gas-phase ligand exchange Ta((CH3)3CN)(N(CH3)2)3 + SiH2Cl2 → Ta((CH3)3CN)(N(CH3)2)2Cl + SiH2ClN(CH3)2 by r²SCAN-D4//ωB97X-D3(BJ) (remark: not checked against measurements) → TS enthalpy at 298 K relative to separated reactants (singlet pathway, step 2 of 2) -4.5 kJ mol⁻¹
the gas-phase silylation Pt(CH3)2(cod) + SiHCl3 → Pt(SiCl3)(CH3)(cod) + CH4, cod: 1,5-cyclooctadiene by PW6B95-D3(BJ)//ωB97X-D3(BJ) (remark: not checked against measurements) → TS enthalpy at 298 K relative to separated reactants (singlet pathway, step 1 of 2) 55.7 kJ mol⁻¹
MoO2(CH3)Cl + Al(CH3)3 → MoO2(CH3)2 + Al(CH3)2Cl (gas-phase ligand exchange) by PBE0-D3(BJ)//ωB97X-D3(BJ) (remark: not checked against measurements; the saddle lies below the separated products; part of the path wasn't followed, so the barrier may be higher) → 298 K enthalpy of the transition structure on the singlet PES relative to infinitely separated reactants -44.9 kJ mol⁻¹
MoO2Cl2 + BBr3 → MoO2BrCl + BBr2Cl (gas-phase ligand exchange) by r²SCAN-D4//ωB97X-D3(BJ) (remark: not checked against measurements) → TS enthalpy at 298 K relative to separated reactants (singlet pathway, step 1 of 2) 35.9 kJ mol⁻¹